{"compound": "Au4Ag5In", "system": "(100) film, about 7 Å thick (on the ordered crystal's own axes), with Li for the outermost Ag", "method": "TM", "work function φ [eV]": 3.62}
{"compound": "Ba4Sr3Ca2(010) surface", "space_group": "C2/m, #12", "system": "6.7 Å film", "method": "vdW-DF3-opt2", "work function φ [eV]": 2.65}
{"compound": "LaZn2GaAl", "system": "(100)-oriented film, about 10 Å thick ({100} on the underlying tetragonal axes), with Sn for the outermost Al", "method": "r2SCAN", "work function φ [eV]": 3.93}
{"compound": "Ti2CrIr(110) surface", "space_group": "Fm-3m, #225", "system": "8.6 Å film", "method": "r2SCAN", "work function φ [eV]": 4.52}